compound, system, method, remark, mean Zr polar displacement ⟨ua⟩ [Å], mean polar displacement Δ_Zr along b [Å], polar displacement parallel to c averaged over zirconium sites [Å]
perovskite BaZrO3 with 1 Y for Zr and 1 interstitial H in 8 formula units, "lowest arrangement found, stress-free, space group P1, pseudocubic axes a ≤ b ≤ c", DFT (LDA), not checked against measurements; includes local shifts around the defects, 0.016, 0.010, 0.000
"(In, F) co-substituted perovskite SrZrO3 (1 In on Zr sites and 1 F on O sites per 8 formula units)", "most favorable arrangement found, cell and ions relaxed, space group P1, referred to pseudo-cubic axes a ≤ b ≤ c", DFT-PBEsol, not checked against measurements; includes local shifts around the defects, 0.002, 0.006, 0.019
8-formula-unit BaZrO3 perovskite supercell with 1 Mg substituted for Ba, "stress-free, space group Amm2, pseudocubic axes a ≤ b ≤ c", DFT-PBEsol, not checked against measurements; includes local shifts around the defects, 0.000, 0.064, 0.064